Simulation summary

Formula; Space group; Case; Functional; Remark; ΔE_sub [eV]
CrB-type YSi; Cmcm, orthorhombic; indium incorporated on the silicon sublattice, 1-in-16 replacement; r2SCAN+SOC; doubtful: it includes the strain energy of another functional's geometry; 0.88